c-BN, nearest-neighbor Si$_\text{B}$–C$_\text{N}$ pair, charge-state-specific ground-state geometry / HSE (remark: not checked against measurements) / change in formation energy at a hydrostatic volume change of -1.5% (charge 0) 324 meV / change in formation energy at a hydrostatic volume change of +1.5% (charge 0) -315 meV / change in formation energy at -2% biaxial strain in the (001) plane in the most favourable orientation (charge 0) 676 meV / change in formation energy at +2% biaxial strain in the (001) plane in the most favourable orientation (charge 0) -652 meV / change in formation energy at -1% strain under uniaxial stress along [110] in the most favourable orientation (charge 0) 167 meV / change in formation energy at +1% strain under uniaxial stress along [110] in the most favourable orientation (charge 0) -168 meV
amorphous In-Ga oxide (In:Ga = 3:1), metal atom (of those within 4 Å) whose 1s level changes most at interstitial H (charge +1) / r²SCAN (remark: such values missed their lab check; a learned potential made the glass; some sites aren't minima in HSE06; some sites include a lasting rearrangement of the glass) / size of the quadrupole coupling C_Q of ⁷¹Ga (mean over 8 sites where that is Ga) 18.5 MHz / size of the quadrupole coupling C_Q of ⁷¹Ga (lowest of 8 sites where that is Ga) 12.9 MHz / size of the quadrupole coupling C_Q of ⁷¹Ga (highest of 8 sites where that is Ga) 26.2 MHz / scatter (1σ) of the size of the quadrupole coupling C_Q of ⁷¹Ga (over 8 sites where that is Ga) 4.6 MHz / size of the quadrupole coupling C_Q of ⁷¹Ga (mean over the 4 sites where it's bonded to 4 O) 20.8 MHz / size of the quadrupole coupling C_Q of ⁷¹Ga (mean over the 3 sites where it's bonded to 5 O) 16.4 MHz
AlAs (F-43m), recoiling Al atom, bonded to 4 As, 144-atom cell at 0 K, kicked along [-1 1 0.2], 43° from pointing at a bonded neighbour, on a line that passes 0.6 Å from the Al atom 4.0 Å ahead, one trajectory after a recoil of 10.9 eV / PBEsol on r2SCAN geometries (remark: not checked against measurements) / potential energy over the perfect crystal's (at the trajectory's highest frame) 8.13 eV
Hf diffusion along the coincidence interface of Cu(111) with Ti-terminated TiN(111), matched at 4:3 surface cells, rotated by 30°, TiN strained by -2.4% and -2.4% / GGA-PBEsol (remark: the same calculation in r2SCAN missed its lab check; an idealized interface; may depend on the cell's width) / activation energy in the easiest direction minus the bulk's -0.42 eV / activation energy in the easiest direction minus the bulk's, plus the segregation energy -0.46 eV
hydroxylated wurtzite ZnO(0001) (5.6 bridging OH/nm²), O atom (in C2H7O3Sn; bonded to H and Sn) of the adsorbed product of the step O-Sn(OMe)3* + H2O → O-Sn(OH)(OMe)2* + MeOH (earlier: Sn(OMe)4 monomer binds at O-H and loses OMe as MeOH), surface concentration Γ = 0.92 nm⁻² / HSE06 ΔSCF on r2SCAN+rVV10 geometries (remark: its lab check passed, but had no case like this; the slab has an unscreened polarization field; the slab's own field lowers the top's lines by roughly 0.2 eV against the substrate's; the product may have lower forms) / core-level O 1s binding energy (from the vacuum level of the adsorbate-free surface, calibrated to one measured line) 534.98 eV / core-level O 1s binding-energy shift (relative to the substrate's own line) 1.87 eV
interstitial O atom in the vicinity of the a-Al$_2$O$_3$/a-SiO$_2$ interface, 0.9 Å from interface 2 in a-Al$_2$O$_3$, bonded to 4 Al for q = +2 and to 4 Al for q = -2 / HISS (remark: one site in one model; the defect moves or rebonds away from this site; a charge may be bound only by the small cell; the same calculation in HSE06 missed its lab check) / effective correlation energy U (charge -1) -0.78 eV
tetragonal SrTiO3 (I4/mcm), Au on Ti's site, charge 0, spin 1/2, about C1 symmetry, nucleus: O with 1 Au at 1.98 Å, 1 Ti at 2.00 Å and 3 Sr at 2.59 to 2.84 Å, 1.98 Å from the atom with the most spin, mean of 2 alike / HSE (remark: this charge is never the stable one; some of the distortion may be the host's own) / isotropic ¹⁷O hyperfine coupling a -12.4 MHz / axial ¹⁷O hyperfine coupling b (A∥ = a + 2b) -4.91 MHz / quadrupole coupling eQVzz/h of ¹⁷O -9.02 MHz / field-gradient asymmetry η 0.03 / net spin on the atom (in its Voronoi cell) 0.025 electrons / net s spin on the atom (in its PAW sphere) 0.002 electrons
bare Cu(111) slab, O atom (bonded to P, and to Cu of the surface) of intact adsorbed BuPO3H2, surface concentration Γ = 0.67 nm⁻² / PBEsol ΔSCF on r2SCAN+rVV10 geometries (remark: not checked against measurements) / core-level O 1s binding-energy shift (relative to O bonded to P in gaseous BuPO3H2, after adding the adsorbate-free surface's work function) -0.56 eV
2H-WSe$_2$ (No. 194), nearest-neighbor H$_\text{i}$–Re$_\text{W}$ pair, 2H polytype, at the measured lattice, charge 0, atom: W with 1 H at 1.81 Å and 6 Se at 2.52 to 2.58 Å, 1.8 Å from the defect / r2SCAN ΔSCF (remark: such values missed their lab check, which had only other elements) / core-level W 4f binding-energy shift (relative to the perfect crystal) 0.16 eV / initial-state part of the W 4f shift (relative to the perfect crystal) 0.13 eV / final-state (screening) part of the W 4f shift (relative to the perfect crystal) 0.03 eV
amorphous In-Zn-O with In:Zn = 5:1, O atom (bonded to 3 In and 1 Zn; 3.09 Å from the defect) at interstitial H (charge -1; as a hydroxyl; nearest metals Zn at 2.5 Å, In at 2.7 Å, In at 2.9 Å, In at 2.9 Å and In at 3.1 Å) / r²SCAN (remark: such values missed their lab check; a learned potential made the glass; it may ionize in a larger cell; metals trap two of the electrons, and in HSE06 such forms are almost never as stable as charge +1; includes a lasting rearrangement of the glass) / quadrupole coupling C_Q of ¹⁷O -1.73 MHz / field-gradient asymmetry η 0.15
FeAl (Pm-3m), in shear on (110) along [001], other stresses relaxed / GGA-PBEsol (remark: past the first instability in r2SCAN) / true shear stress (at 17.5% shear strain) 21.1 GPa / true shear stress (at 21% shear strain) 22.5 GPa / true shear stress (at 24.5% shear strain) 23.0 GPa / true shear stress (at 28% shear strain) 22.8 GPa / true shear stress (at 31.5% shear strain) 22.1 GPa
alpha-Al$_2$O$_3$, nearest-neighbor Zr$_\text{Al}$–La$_\text{Al}$ pair, charge -1, spin 1, about C1 symmetry, nucleus: O with 2 Al at 1.72 to 1.80 Å, 1 Zr at 2.13 Å and 1 La at 2.16 Å, 2.13 Å from the atom with the most spin / HSE / principal ¹⁷O hyperfine value (smallest in size) 0.73 MHz / principal ¹⁷O hyperfine value (middle in size) 2.45 MHz / principal ¹⁷O hyperfine value (largest in size) 5.41 MHz / core-polarization part of the isotropic ¹⁷O hyperfine coupling 0.06 MHz